Calculated properties

NaInCl2F2 in No. 13
functional: r2SCAN shifted to the HSE06 gap
refractive index at 589 nm for light polarized at 47° to a: 1.65
n (E ∥ b, λ = 589 nm): 1.66
refractive index at 589 nm at 30° to the c axis: 1.72

Na4AlSbO6 in No. 5
functional: r2SCAN shifted to the HSE06 gap
index of refraction at 589 nm for light polarized perpendicular to the ab-plane: 1.70
n (E ∥ b, λ = 589 nm): 1.75
index of refraction along a at a wavelength of 589 nm: 1.75

SrAlSiN3 in No. 4
functional: r2SCAN shifted to the HSE06 gap
refractive index at 589 nm for light polarized at 55° to a: 2.09
n (E ∥ b, λ = 589 nm): 2.12
refractive index at 589 nm at 26° to the c axis: 2.16

Cs2Ni3Te4 in No. 69
functional: r2SCAN+rVV10 shifted to the HSE06 gap
index of refraction along a at a wavelength of 589 nm: 3.51
n (E ∥ b, λ = 589 nm): 3.62
refractive index nc at 589 nm: 3.90

K3V2Br2F5 in No. 139
functional: r2SCAN+U shifted to the HSE06 gap
refractive index perpendicular to the c axis at 589 nm: 1.62
refractive index nc at 589 nm: 1.68

Cs3PbHg2Cl9 in No. 164
functional: r2SCAN+rVV10 shifted to the HSE06 gap
refractive index perpendicular to the c axis at 589 nm: 2.15
refractive index nc at 589 nm: 2.19

BaAg4Se3 in Cmcm
functional: r2SCAN shifted to the HSE06 gap
index of refraction along a at a wavelength of 589 nm: 3.27
n (E ∥ b, λ = 589 nm): 3.39
refractive index nc at 589 nm: 3.19

Pr4O4S3 in No. 38
functional: r2SCAN shifted to the HSE06 gap
index of refraction along a at a wavelength of 589 nm: 2.66
n (E ∥ b, λ = 589 nm): 2.28
refractive index nc at 589 nm: 2.18